Compound & System & Theory & Remark & Atoms-in-molecules (AIM) charge on the Al undergoing attack [e] & Leaving O Bader charge [e] & AIM charge on the attacking hydrogen atom from the reactant molecule [e] & Bader charge on the transferred H atom [e] \\
\hline
non-crystalline LaAlO$_3$ & reaction Al-O + H2 → Al-H + H-O of one molecule with one Al-O bond, representative Al–O bond of 1.78 Å, attacked Al 4-coordinated by O, leaving O bonded to 2 Al and 1 La at 114° and 122° to the bond, reactant complex with the molecule alongside & r²SCAN+rVV10 & a learned potential made the glass & 2.48 & -1.63 & -0.02 & 0.00 \\
amorphous Al3O3N & reaction Al-O + H2 → Al-H + H-O of one molecule with one Al-O bond, at one 1.78 Å bond picked for a low product, with the attacked Al bonded to 4 O and 1 N, and the leaving O to 3 Al at angles of 131° and 134° to the bond, at the transition state & r²SCAN+rVV10 & a learned potential made the glass; other bonds change too; the attacked bond doesn't fully break & 2.49 & -1.47 & -0.74 & 0.54 \\